Simulation summary

| Compound | Symmetry | System | Method | Remark | Lowest principal value of the migration dipole tensor, P$_{saddle}$ − ⟨P$_{ground}$⟩ with the ground state averaged over its orientations (positive when it dilates the lattice) [eV] | Intermediate principal value of the saddle-point elastic dipole tensor relative to the orientation-averaged ground state (positive = expansive) [eV] | Highest principal value of the activation elastic dipole tensor (saddle point minus orientation-averaged ground state, positive for expansion) [eV] |
|---|---|---|---|---|---|---|---|
| Cu | Fm$\bar{3}$m, no. 225 | copper-vacancy-assisted migration of copper-site chromium, path: the lowest for long-range travel | DFT (PBEsol) | a rival form or path lies close; this method missed its lab check | -1.0 | 0.0 | 6.0 |
| wurtzite GaN | P6$_3$mc, no. 186 | $\mathrm{B_{i}}$ migration, path: the lowest for long-range travel within one plane, charge +3 | DFT (r2SCAN) | a rival form or path lies close; not checked against measurements | -2.9 | -0.5 | 8.0 |
| zinc-blende ZnS | - | $\mathrm{Cu_{i}}$ migration, path: the lowest for long-range travel, charge +1 | DFT (r2SCAN) | not checked against measurements | -1.5 | -0.8 | -0.3 |
| α-Al$_2$O$_3$ | R$\bar{3}$c, no. 167 | $\mathrm{Ru_{i}}$ migration, path: the lowest for long-range travel within one plane, charge +1 | DFT (PBEsol) | a rival form or path lies close; the supercell may bias an open shell's anisotropy; not checked against measurements | -1.8 | 5.5 | 11.9 |
| CuAu-I ordered In$_{0.5}$Ga$_{0.5}$As | P$\bar{4}$m2, no. 115 | $\mathrm{O_{i}}$ migration, an ordered alloy, path: the lowest for long-range travel within one plane, charge 0 | DFT (r2SCAN) | a rival form or path lies close; not checked against measurements | -2.7 | 1.6 | 2.3 |
| 4H-SiC | - | $\mathrm{N_{i}}$ migration, path: the lowest for long-range travel within one plane, charge 0 | DFT (PBEsol) | a rival form or path lies close; the supercell may bias an open shell's anisotropy; not checked against measurements | -8.5 | -6.1 | 10.3 |
| cubic GaAs | - | gallium-vacancy-assisted migration of gallium-site silicon, path: the lowest for long-range travel, charge -2 | hybrid DFT (HSE06) | the same calculation in r2SCAN missed its lab check | -4.1 | -3.1 | 5.0 |
| rutile SnO$_2$ | - | tin-vacancy-assisted migration of tin-site titanium, path: the lowest for long-range travel along one line, charge -4 | DFT (PBEsol) | not checked against measurements | -10.7 | -6.1 | 14.0 |
| rhombohedral LaAlO$_3$ | R$\bar{3}$c, no. 167 | $\mathrm{B_{i}}$ migration, path: the lowest for long-range travel within one plane, charge +3 | DFT (PBEsol) | rough, as the host's stress is far from linear; a rival form or path lies close; depends on the cell's size; not checked against measurements | -14.9 | 3.7 | 26.2 |
| rock-salt MgO | - | $\mathrm{Na_{i}}$ migration, path: the lowest for long-range travel, charge +1 | DFT (r2SCAN) | a rival form or path lies close; not checked against measurements | -16.2 | 9.4 | 13.2 |
| ordered Hf$_{0.5}$Zr$_{0.5}$O$_2$ | Pc, no. 7 | $\mathrm{Pd_{i}}$ migration, an ordered alloy, path: the lowest for long-range travel along one line, charge 0 | hybrid DFT (HSE06) | a rival form or path lies close; not checked against measurements | -10.2 | 6.6 | 18.9 |
| bcc Ta | - | tantalum-vacancy-assisted migration of tantalum-site ruthenium, path: the lowest for long-range travel | DFT (PBEsol) | this method missed its lab check | 0.7 | 2.8 | 2.8 |